First-principles data

crystal  space group  theory  result
Na₂Te₄O₉ (sodium tetratellurite)  P1̄, No. 2  DFT (r2SCAN)  K/G 1.75; P-wave velocity VP 3.31 km/s; transverse wave speed cT 1.88 km/s; average sound velocity 2.09 km/s; Debye temperature 249 K; minimum lattice thermal conductivity κ_min 0.63 W m⁻¹ K⁻¹
Ga₂Au₂Ni  P2₁/m, No. 11  DFT (r2SCAN)  absorptive part of the interband relative permittivity at 3 eV 14; absorptive part of the interband relative permittivity at 5 eV 5.8
PrCsP₄O₁₂  P2₁, No. 4  DFT (r2SCAN)  O 2p PDOS per atom integrated over occupied states 5.0; O 2p-band center vs. VBM (occupied states) -2.65 eV
Pd₂BaGe₂  I4/mmm, No. 139  DFT (r2SCAN)  Ge 4p PDOS per atom integrated over occupied states 3.0; EF-referenced center of mass of the occupied Ge 4p partial DOS -2.86 eV
TlAgTeO3  Iba2  r²SCAN+rVV10  K/G 2.71; P-wave velocity VP 2.49 km/s; transverse wave speed cT 1.24 km/s; average sound velocity 1.39 km/s; Debye temperature 160 K; minimum lattice thermal conductivity κ_min 0.41 W m⁻¹ K⁻¹
TiGa₂F₈  C2/m, No. 12  r²SCAN+U  nearest-neighbour bond length d(Ga–F) 1.86 Å; nearest-neighbour bond length d(Ti–F) 1.88 Å
Ga₂FeGeO₆  C2/c, No. 15  r²SCAN+U  average volume per atom 11 Å³ per atom
ZnSr  Pm3̄m, No. 221  DFT (r2SCAN)  color coordinate L* 83; a* (CIELAB colour) 0.00; b* value -1; chroma in the CIE L*a*b* colour space 1
Zn₆Au₂Sr  P4/mmm, No. 123  DFT (r2SCAN)  absorptive part of the interband relative permittivity at 0.5 eV 65; absorptive part of the interband relative permittivity at 0.75 eV 50; absorptive part of the interband relative permittivity at 1 eV 39; absorptive part of the interband relative permittivity at 1.25 eV 28; absorptive part of the interband relative permittivity at 1.5 eV 18; absorptive part of the interband relative permittivity at 2 eV 31
VBi₂O₅  Ama2, No. 40  r²SCAN+U shifted to the HSE06 gap  computed absorption edge offset above Eg 0.25 eV; direct absorption edge (α = 10 μm⁻¹) 4.38 eV; direct-transition absorption coefficient α(589 nm) 0.020 per μm; theoretical maximum power conversion efficiency of a 0.5 μm thick solar cell from direct absorption 15.7 %
EuNi2Ge2  I4/mmm  DFT (r2SCAN)  Eu-site Vzz -3.22 ×10²¹ V/m²; quadrupole asymmetry parameter for europium 0.04; abs(CQ) for Eu 70.3 MHz; frequency of the uppermost Eu NQR line 21.1 MHz; Ni-site Vzz 0.05 ×10²¹ V/m²; quadrupole asymmetry parameter for nickel 0.23
Ga₃CoY₃  C2/m, No. 12  DFT (r2SCAN)  modulus of rigidity (G) 46.4 GPa; elastic modulus (E) 115 GPa; lateral contraction ratio ν 0.24; theoretical density 5.88 g/cm³; B 74.0 GPa; universal anisotropy factor AU 0.14